{"formula": "amorphous-phase GeSe₂", "case": "one CO molecule", "xc": "rev-vdW-DF2 on r2SCAN+rVV10 geometries", "remark": "not checked against measurements; a learned potential made the glass; in some cells a lower path may be missing, or one of the path's saddles is unconfirmed, so the barrier may be too low, or what the saddle joins is unconfirmed, or the top is approximate, as no saddle converged", "median permeation activation energy EP (5 cells, maximum along the most favorable pathway through the glass, measured from the free gas) [eV]": 0.55}
{"formula": "B-Nb₂O₅", "case": "F_O, occupying 8f with 2 Nb neighbours at an average 1.94 Å", "xc": "DD-RSH-CAM", "remark": "this method missed its lab check", "donor ionization energy (+/0) [eV]": 0.60}